Computed values

We ran r2SCAN on TlInS2-III and found that its theoretical electronic band gap is 0.67 eV. Experimentally, TlInS2 (C2/c) has a band gap of 2.2 eV (indirect).